According to HSE06 hybrid DFT, a La-for-Ta substitution in wolframite-type indium tantalate (1 in 4) has a total magnetic moment per cell of 2 Bohr magnetons.

According to DFT (PBEsol), Bi substituting for Si in ZnTiSiO5 (space group Cc) (1 in 4) has a total magnetic moment per cell of 1 Bohr magnetons and a maximum local spin moment of 0.216 Bohr magnetons.

At the DFT-LDA level, Cd substituting for Ga (site 2 of 3) in In5Ga3Se7S (space group P1) (1 in 6) (remark: doubtful) shows a total magnetic moment per cell of 0.000 Bohr magnetons and a maximum local spin moment of 0.000 Bohr magnetons.

According to DFT (PBEsol), a Nb-for-S substitution in SO3 (sulfur trioxide) (space group P21/c) (1 in 8) has a total magnetic moment per cell of 1 Bohr magnetons and a maximum local spin moment of 0.773 Bohr magnetons.

According to optB86b-vdW, a neutral Na antisite on the Pd site in a sheet of Na2PdCl6 (sodium hexachloropalladate(IV)) (36-atom cell) has a total magnetic moment per cell of 3 Bohr magnetons and a maximum local spin moment of 0.297 Bohr magnetons.

According to DFT (PBEsol), a neutral vanadium antisite on the Sr site in V2Ni2SrO8 (space group R-3) (52-atom cell) has a total magnetic moment per cell of 3 Bohr magnetons and a maximum local spin moment of 1.606 Bohr magnetons.

At the DFT (PBEsol) level, a Sr-for-K substitution in Fe2K2Rb4O5 (space group Cm) (1 in 4) (remark: doubtful) shows a total magnetic moment per cell of 0.024 Bohr magnetons and a maximum local spin moment of 2.889 Bohr magnetons.

At the r2SCAN meta-GGA level, neutral interstitial Cl in PdLiKCl6 (space group P312) (27-atom cell) shows a total magnetic moment per cell of 1 Bohr magnetons and a maximum local spin moment of 0.255 Bohr magnetons.

At the BEEF-vdW level, a Ca-for-Cu substitution (site 1 of 2) in Nb2Cu3O8 (space group P-1) (1 in 6) (remark: not the ground state; doubtful) shows a total magnetic moment per cell of 3 Bohr magnetons and a maximum local spin moment of 0.580 Bohr magnetons.

At the mBEEF level, a neutral P monovacancy (site 2 of 5) in Al3Ga5P8 (space group Pmm2) (32-atom cell) (remark: doubtful: the moment doesn't fit the electron count, so bands are partly filled on this k-mesh) shows a total magnetic moment per cell of 0.889 Bohr magnetons and a maximum local spin moment of 0.125 Bohr magnetons.

According to r2SCAN meta-GGA, a neutral Hf monovacancy in AlMn4Hf (space group F-43m) (24-atom cell) (remark: doubtful) has a total magnetic moment per cell of 18.95 Bohr magnetons.

At the r2SCAN meta-GGA level, a Te-for-Cl substitution (next to 1 Ag) in AuAgCs2Cl6 (space group I4/mmm) (1 in 24) shows a total magnetic moment per cell of 1 Bohr magnetons and a maximum local spin moment of 0.591 Bohr magnetons.

According to r2SCAN+D3(BJ), a P-for-S substitution (site 2 of 3) in Ge2S3Se (space group Cm) (16.7% P) has a total magnetic moment per cell of 1 Bohr magnetons and a maximum local spin moment of 0.421 Bohr magnetons.

According to DFT (PBEsol), Se substituting for Cl in a sheet of Li2HfCl6 (1 in 24) has a total magnetic moment per cell of 1 Bohr magnetons and a maximum local spin moment of 0.575 Bohr magnetons.

According to r2SCAN meta-GGA, a Si-for-N substitution (site 3 of 4) in Ga3N2P (space group Cm) (1 in 12) has a total magnetic moment per cell of 0.925 Bohr magnetons and a maximum local spin moment of 0.195 Bohr magnetons.

According to HISS, a neutral In monovacancy (site 2 of 8) in In8Se7S (space group P3m1) (48-atom cell) (remark: doubtful) has a total magnetic moment per cell of 0.500 Bohr magnetons and a maximum local spin moment of 0.043 Bohr magnetons.

According to r2SCAN+D3(BJ)-ATM, a Se-for-Br substitution in CaRbBrI2 (space group P21/m) (1 in 6) has a total magnetic moment per cell of 1 Bohr magnetons.

At the HSE06 hybrid DFT level, a Sn-for-Al substitution (site 2 of 2) in AlIn3N4 (space group P3m1) (25% Sn) (remark: doubtful) shows a total magnetic moment per cell of 0.160 Bohr magnetons and a maximum local spin moment of 0.047 Bohr magnetons.

At the r2SCAN meta-GGA level, a neutral As monovacancy (next to 2 Al and 2 In) in AlGa2InAs4 (space group Pmm2) (32-atom cell) shows a total magnetic moment per cell of 0.926 Bohr magnetons and a maximum local spin moment of 0.109 Bohr magnetons.

At the revTPSS level, a neutral Ge vacancy in α-cristobalite GeO2 (space group P41212) (24-atom cell) shows a total magnetic moment per cell of 4 Bohr magnetons and a maximum local spin moment of 0.806 Bohr magnetons.

According to DFT (PBEsol), a neutral Ga monovacancy in GaCsSe2 (space group C2/c) (32-atom cell) has a total magnetic moment per cell of 1 Bohr magnetons and a maximum local spin moment of 0.226 Bohr magnetons.

According to DFT (PBEsol), C substituting for O (4-fold site) in MgVO3 (space group Cmcm) (1 in 18) has a total magnetic moment per cell of 4 Bohr magnetons and a maximum local spin moment of 0.744 Bohr magnetons.

According to DFT (PBEsol), a Br-for-P substitution in wurtzite boron phosphide (space group P63mc) (4.17% Br) (remark: doubtful) has a total magnetic moment per cell of 0.136 Bohr magnetons and a maximum local spin moment of 0.013 Bohr magnetons.

According to r2SCAN meta-GGA, a neutral Cs vacancy in Cs2LiCoC6N6 (space group Fm-3m) (32-atom cell) has a total magnetic moment per cell of 1 Bohr magnetons and a maximum local spin moment of 0.403 Bohr magnetons.